First-principles data

According to PET-OMat-S (machine-learned potential), Sn$_{3}$Ge$_{3}$S$_{2}$Se$_{2}$Te$_{2}$ (Pmn2$_{1}$, #31) (2/2 superlattice) has a volume per atom of 26.8 Å³/atom. According to HISS, intermetallic BaCo$_{3}$Pb$_{2}$ (P6/mmm, #191) (remark: doubtful: the cell isn't fully relaxed) has a volume per atom of 23.9 Å³/atom. At the DFT-PBEsol level, CoIrAl2 (P4/mmm) (2 + 2 superlattice) shows a volume per atom of 12.4 Å³/atom. At the PET-MAD-S 1.6 (machine-learned potential) level, intermetallic Pd$_{2}$AuZn (P4/mmm, #123) shows a volume per atom of 15.2 Å³/atom.